DFT results

| compound | symmetry | case | functional | VBM depth below vacuum [eV] |
|---|---|---|---|---|
| LaFeF6 | Fm-3m | (001) surface, 12.8 Å film | PBEsol | 6.63 |
| Lu2O2Se | P-3m1 | (11-20) surface, 3.7 Å film | TM | 5.05 |
| Ba6PtS5 | C2/m | (010) surface, 20.1 Å film | PBEsol | 3.98 |
| (100)-oriented Hg3BeS4 surface | I-42m | 8.4 Å slab | N12 | 6.04 |
| Li4SrAs2 | R-3m | (11-20) surface, 8.7 Å film | SCAN | 3.87 |
| BaCaCdPAs | Cmc21 | (100) surface, 8.7 Å film | r2SCAN | 3.78 |
| In4RbI5 | - | (100) surface slab, t_film ≈ 11 Å, surface ∥ parent {310}_cubic, outermost In → Li | mTASK | 4.68 |
| (010)-oriented In5As2Sb3 surface | Imm2 | 11.2 Å slab | rMS-RPBEl | 4.61 |
| RbScS2 | R-3m | (11-20) surface, 5.7 Å film | TASK | 4.13 |
| (110)-oriented HfPbO3 surface | C2/m | 14.9 Å slab | rev-vdW-DF2 | 5.02 |
| (11-20)-oriented Al4ZnAs4Se surface | R3m | 4.0 Å slab | HSE06 | 6.12 |
| (010)-oriented ZnLiNaSe2 surface | C2/m | 6.1 Å slab | HSE12+SOC | 5.33 |
| (101)-oriented CuScOS surface | P4/nmm | 16.5 Å slab | LDA | 4.72 |
| (001)-oriented BiCa2Na3O6 surface | Fddd | 10.0 Å slab | PBEsol | 4.25 |
| SnTiSe4 | P2/c | two-dimensional (2D) nanosheet, 2-layer stack | LDA | 5.94 |
| (100)-oriented SnPb2SSe2 surface | Imm2 | 6.3 Å slab | PBEsol | 4.44 |
| (100)-oriented Al2CaSe4 surface | I422 | 7.4 Å slab | WC | 6.21 |
| Ag2CdSiS3Se | Cm | (010) surface, 7.8 Å film | r2SCAN+rVV10 | 6.24 |
| BaTiF6 | - | (11-20) film, about 7 Å thick, with Cl for the outermost F | HSE06 | 8.98 |
| (100)-oriented LaBS3 surface | P2_1/m | 20.1 Å slab | TASK | 5.75 |
| (001)-oriented LiCsI2 surface | P4/nmm | 10.5 Å slab | PBEsol+SOC | 5.29 |
| (110)-oriented Ba2Se3 surface | I4_1md | 8.6 Å slab | PBEsol | 4.53 |
| Cd2Hg2ZnTe5 | I-4m2 | (100) surface, 9.1 Å film | HSE06 | 5.51 |
| ZrLu2O5 | - | (001) surface slab, thickness ≈ 11 Å, indices referred to the ordered cell, Sc substituted for the outermost Lu | MS1 | 5.14 |
| (11-20)-oriented Hg3CdS2Te2 surface | R3m | 8.7 Å slab | PBEsol | 5.27 |
| ScOCl | - | Br_Cl in a sheet, 1 in every 8 substituted | PBEsol | 7.87 |
| Ba2PN3 | P-1 | (001) surface, 12.5 Å film | PBEsol | 3.40 |
| NdTeCl | - | (001) film, about 8 Å thick, with Se for the outermost Te | HSE06 | 6.36 |
| (11-20)-oriented Zn2HgMgS4 surface | R3m | 7.8 Å slab | HSE06 | 6.49 |
| (11-20)-oriented InSbTe2 surface | R3m | 10.7 Å slab | PBEsol | 4.13 |
| (010)-oriented double perovskite CrCa2SbO6 surface | - | 11.0 Å slab | r2SCAN | 5.00 |
| ZrSnBr6 | C2/m | two-dimensional (2D) nanosheet, number of layers: 1 | LDA | 6.55 |